Computed values

amorphous InGaZnO4, O atom (bonded to 1 In, 1 Ga and 1 Zn; to 2 In and 1 Ga without the defect; 3.29 Å from the defect) at an O vacancy (charge +2; the missing O was bonded to 3 In and 1 Zn; nearest metals Zn at 1.7 Å, In at 2.2 Å, In at 2.3 Å, Ga at 3.1 Å and Ga at 3.3 Å) by r2SCAN meta-GGA (remark: such values missed their lab check; a learned potential made the glass; includes a lasting rearrangement of the glass) -> ¹⁷O QCC (C_Q) 4.82 MHz, EFG asymmetry parameter η 0.61